Q: What does LAK on r2SCAN geometries give for a Zn atom (with a share of the trapped electrons; neighbours O at 2.01, 2.01 and 2.06 Å; nearest metal Ga at 2.51 Å; 1.76 Å from the defect) at an O vacancy (charge 0; the missing O was bonded to 1 In, 2 Ga and 1 Zn; nearest metals Ga at 1.7 Å, Zn at 1.8 Å, In at 2.4 Å, Ga at 2.5 Å and Ga at 3.4 Å) in a-InGaZnO4 at a low density of 5.53 g/cm³ (remark: such values missed their lab check; a learned potential made the glass)?
A: The ⁶⁷Zn quadrupolar coupling constant C_Q is 13.5 MHz and the asymmetry parameter η of the electric field gradient tensor is 0.81.

Task: estimate the r2SCAN with semicore states result for a Zn atom (bonded to 4 O at 1.93 to 2.14 Å) in amorphous Ga-Zn-O with Ga:Zn = 1:5 (pristine structure from quench run 2) (remark: such values missed their lab check; a learned potential made the glass).
Answer: ⁶⁷Zn quadrupolar coupling constant C_Q -22.5 MHz

Task: estimate the HSE06 on r2SCAN geometries result for a Zn atom (bonded to 4 O; 2.12 Å from the defect) at an O vacancy (charge +2; the missing O was bonded to 4 Zn; nearest metals Zn at 2.1 Å, Zn at 2.4 Å, Zn at 2.5 Å, Zn at 2.9 Å and Ga at 3.0 Å) in amorphous Ga-Zn-O with Ga:Zn = 1:2 (remark: such values missed their lab check; a learned potential made the glass; includes a lasting rearrangement of the glass; the sign means little, as η is near 1).
Answer: ⁶⁷Zn quadrupolar coupling constant C_Q 23.5 MHz

Q: What does HSE06 on r2SCAN geometries give for a Zn atom (bonded to 5 O; 2.70 Å from the defect) at interstitial H (charge -1; as a hydroxyl; nearest metals In at 2.5 Å, In at 2.6 Å, Zn at 2.6 Å, Zn at 2.7 Å and In at 2.9 Å) in amorphous In-Ga-Zn oxide (In:Ga:Zn = 5:1:6) (remark: such values missed their lab check; a learned potential made the glass; it may ionize in a larger cell; metals trap two of the electrons, and in HSE06 such forms are almost never as stable as charge +1; includes a lasting rearrangement of the glass)?
A: The ⁶⁷Zn quadrupolar coupling constant C_Q is -14.4 MHz.

Task: estimate the DFT (r2SCAN) result for a Zn atom (bonded to 4 O; 2.54 Å from the defect) at interstitial H (charge -1; as a hydroxyl; nearest metals Zn at 2.3 Å, Zn at 2.3 Å, Zn at 2.5 Å, In at 2.7 Å and In at 3.1 Å) in In-Ga-Zn oxide (amorphous, 4:2:3 metal atomic ratio) (remark: such values missed their lab check; a learned potential made the glass; it may ionize in a larger cell; metals trap two of the electrons, and in HSE06 such forms are almost never as stable as charge +1; the sign means little, as η is near 1).
Answer: ⁶⁷Zn quadrupolar coupling constant C_Q -25.7 MHz and asymmetry parameter η of the electric field gradient tensor 0.90

Task: estimate the LAK on r2SCAN geometries result for a Zn atom (bonded to 4 O; 3.04 Å from the defect) at an O vacancy holding two H (charge 0; as two H on metals; the missing O was bonded to 4 In; nearest metals In at 2.1 Å, In at 2.2 Å, In at 2.2 Å, In at 2.3 Å and Zn at 3.5 Å) in amorphous In-Zn oxide (In:Zn = 1:1) (remark: such values missed their lab check; a learned potential made the glass).
Answer: ⁶⁷Zn quadrupolar coupling constant C_Q 24.5 MHz

Task: estimate the DFT (r2SCAN) result for a Zn atom (bonded to 5 O at 1.94 to 2.44 Å) in In-Ga-Zn oxide (amorphous, 1:2:1 metal atomic ratio) (pristine structure from quench run 1) (remark: such values missed their lab check; a learned potential made the glass).
Answer: ⁶⁷Zn quadrupolar coupling constant C_Q 19.7 MHz and asymmetry parameter η of the electric field gradient tensor 0.10

Task: estimate the DFT (r2SCAN) result for a Zn atom (bonded to 4 O at 1.92 to 2.18 Å) in In-Ga-Zn oxide (amorphous, 1:3:2 metal atomic ratio) (pristine structure from quench run 4) (remark: such values missed their lab check; a learned potential made the glass).
Answer: ⁶⁷Zn quadrupolar coupling constant C_Q 34.5 MHz and asymmetry parameter η of the electric field gradient tensor 0.76

Task: estimate the HSE06 on r2SCAN geometries result for a Zn atom (bonded to 5 O; to 4 O without the defect; 2.92 Å from the defect) at interstitial H (charge +1; as a hydroxyl; nearest metals Zn at 2.5 Å, Zn at 2.6 Å, Zn at 2.6 Å, Zn at 2.9 Å and Zn at 3.0 Å) in amorphous In-Ga-Zn oxide (In:Ga:Zn = 1:1:2) (remark: such values missed their lab check; a learned potential made the glass; includes a lasting rearrangement of the glass).
Answer: ⁶⁷Zn quadrupolar coupling constant C_Q -19.9 MHz

Task: estimate the LAK on r2SCAN geometries result for a Zn atom (bonded to 4 O and 1 H; to 5 O without the defect; 1.95 Å from the defect) at an O vacancy holding one H (charge +1; as H on metal; the missing O was bonded to 1 In and 3 Zn; nearest metals Zn at 2.0 Å, In at 2.1 Å, Zn at 2.4 Å, Zn at 2.5 Å and Zn at 3.4 Å) in In-Ga-Zn oxide (amorphous, 3:1:2 metal atomic ratio) (remark: such values missed their lab check; a learned potential made the glass; the sign means little, as η is near 1).
Answer: ⁶⁷Zn quadrupolar coupling constant C_Q 10.7 MHz

Q: What does LAK on r2SCAN geometries give for a Zn atom (bonded to 4 O; 3.57 Å from the defect) at an O vacancy holding one H (charge -1; as H on metal; the missing O was bonded to 1 In, 1 Ga and 1 Zn; nearest metals Ga at 2.0 Å, In at 2.1 Å, Zn at 2.4 Å, In at 3.2 Å and Zn at 3.5 Å) in In-Ga-Zn oxide (amorphous, 1:1:4 metal atomic ratio) (remark: such values missed their lab check; a learned potential made the glass; it may ionize in a larger cell; metals trap two of the electrons, and in HSE06 such forms are almost never as stable as charge +1)?
A: The ⁶⁷Zn quadrupolar coupling constant C_Q is -9.5 MHz.

Q: What does HSE06 on r2SCAN geometries give for a Zn atom (bonded to 4 O; 3.08 Å from the defect) at an O vacancy (charge 0; the missing O was bonded to 1 Ga and 3 Zn; nearest metals Zn at 2.1 Å, Zn at 2.1 Å, Zn at 2.5 Å, Ga at 2.6 Å and Ga at 3.1 Å) in amorphous In-Ga-Zn oxide (In:Ga:Zn = 1:3:6) (remark: such values missed their lab check; a learned potential made the glass)?
A: The ⁶⁷Zn quadrupolar coupling constant C_Q is 24.2 MHz.

Task: estimate the HSE06 on r2SCAN geometries result for a Zn atom (neighbours O at 1.91, 1.94, 2.05 and 2.07 Å; nearest metal Zn at 2.86 Å; 2.52 Å from the defect) at interstitial H (charge +1; as a hydroxyl; nearest metals Zn at 2.5 Å, Zn at 2.5 Å, Zn at 2.5 Å, Zn at 2.6 Å and Zn at 2.7 Å) in amorphous In-Zn-O with In:Zn = 1:3 (remark: such values missed their lab check; a learned potential made the glass).
Answer: ⁶⁷Zn quadrupolar coupling constant C_Q 25.0 MHz and asymmetry parameter η of the electric field gradient tensor 0.56

Q: What does HSE06 on r2SCAN geometries give for a Zn atom (bonded to 4 O at 1.92 to 2.29 Å) in amorphous In-Ga-Zn oxide (In:Ga:Zn = 1:4:1) (defect-free, quenched sample 1) (remark: such values missed their lab check; a learned potential made the glass)?
A: The ⁶⁷Zn quadrupolar coupling constant C_Q is 34.1 MHz.

Q: What does HSE06 on r2SCAN geometries give for a Zn atom (bonded to 4 O; 3.22 Å from the defect) at an O vacancy holding two H (charge 0; as two H on metals; the missing O was bonded to 4 In; nearest metals In at 2.3 Å, In at 2.6 Å, In at 2.6 Å, In at 2.8 Å and Zn at 3.0 Å) in amorphous In-Zn-O with In:Zn = 1:2 (remark: such values missed their lab check; a learned potential made the glass)?
A: The ⁶⁷Zn quadrupolar coupling constant C_Q is 43.0 MHz.

Q: What does LAK on r2SCAN geometries give for a Zn atom (bonded to 4 O; 3.71 Å from the defect) at interstitial H (charge -1; as a hydroxyl; nearest metals Ga at 2.4 Å, Zn at 2.4 Å, Zn at 2.6 Å, Zn at 2.7 Å and Zn at 2.9 Å) in amorphous In-Ga-Zn oxide (In:Ga:Zn = 2:1:2) (remark: such values missed their lab check; a learned potential made the glass; metals trap two of the electrons, and in HSE06 such forms are almost never as stable as charge +1; includes a lasting rearrangement of the glass)?
A: The ⁶⁷Zn quadrupolar coupling constant C_Q is -9.7 MHz.

Task: estimate the LAK on r2SCAN geometries result for a Zn atom (bonded to 4 O; to 5 O without the defect; 1.90 Å from the defect) at an O vacancy (charge 0; the missing O was bonded to 3 In and 1 Zn; nearest metals Zn at 1.9 Å, In at 2.0 Å, In at 2.1 Å, In at 2.3 Å and In at 3.7 Å) in In-Ga-Zn oxide (amorphous, 4:1:1 metal atomic ratio) (remark: such values missed their lab check; a learned potential made the glass; it may ionize in a larger cell; the sign means little, as η is near 1).
Answer: ⁶⁷Zn quadrupolar coupling constant C_Q 24.7 MHz

Task: estimate the DFT (r2SCAN) result for a Zn atom (with a share of the trapped electrons; neighbours O at 1.99, 2.00 and 2.06 Å; nearest metal Ga at 2.43 Å; 1.84 Å from the defect) at an O vacancy (charge 0; the missing O was bonded to 2 Ga and 1 Zn; nearest metals Ga at 1.4 Å, Zn at 1.8 Å, Ga at 2.1 Å, Ga at 3.3 Å and Zn at 3.3 Å) in amorphous Ga-Zn-O with Ga:Zn = 1:1 (remark: such values missed their lab check; a learned potential made the glass).
Answer: ⁶⁷Zn quadrupolar coupling constant C_Q -18.8 MHz and asymmetry parameter η of the electric field gradient tensor 0.61

Q: What does DFT (r2SCAN) give for a Zn atom (bonded to 4 O; 3.79 Å from the defect) at interstitial H (charge -1; as H on metal; nearest metals Ga at 1.5 Å, Ga at 1.9 Å, Ga at 3.1 Å, Ga at 3.6 Å and In at 3.8 Å) in In-Ga-Zn oxide (amorphous, 2:3:1 metal atomic ratio) (remark: such values missed their lab check; a learned potential made the glass; usually not the lowest form at this charge; includes a lasting rearrangement of the glass)?
A: The ⁶⁷Zn quadrupolar coupling constant C_Q is 12.0 MHz and the asymmetry parameter η of the electric field gradient tensor is 0.46.

Q: What does DFT (r2SCAN) give for a Zn atom (bonded to 4 O at 1.90 to 2.10 Å) in amorphous In-Zn-O with In:Zn = 2:1 (pristine structure from quench run 2) (remark: such values missed their lab check; a learned potential made the glass)?
A: The ⁶⁷Zn quadrupolar coupling constant C_Q is 19.6 MHz and the asymmetry parameter η of the electric field gradient tensor is 0.78.

Q: What does LAK on r2SCAN geometries give for a Zn atom (bonded to 5 O; 3.93 Å from the defect) at interstitial H (charge -1; as H on metal; nearest metals Ga at 1.6 Å, Ga at 2.4 Å, Ga at 2.9 Å, Ga at 3.0 Å and Zn at 3.1 Å) in amorphous Ga-Zn-O with Ga:Zn = 5:1 (remark: such values missed their lab check; a learned potential made the glass; usually not the lowest form at this charge)?
A: The ⁶⁷Zn quadrupolar coupling constant C_Q is 9.6 MHz.

Q: What does DFT (r2SCAN) give for a Zn atom (bonded to 4 O; 2.98 Å from the defect) at an O vacancy holding one H (charge -1; as H on metal; the missing O was bonded to 2 In and 1 Zn; nearest metals In at 1.6 Å, In at 2.1 Å, In at 2.2 Å, Zn at 2.6 Å and Zn at 3.1 Å) in amorphous In-Ga-Zn oxide (In:Ga:Zn = 3:1:1) (remark: such values missed their lab check; a learned potential made the glass; it may ionize in a larger cell; metals trap two of the electrons, and in HSE06 such forms are almost never as stable as charge +1)?
A: The ⁶⁷Zn quadrupolar coupling constant C_Q is 20.8 MHz and the asymmetry parameter η of the electric field gradient tensor is 0.89.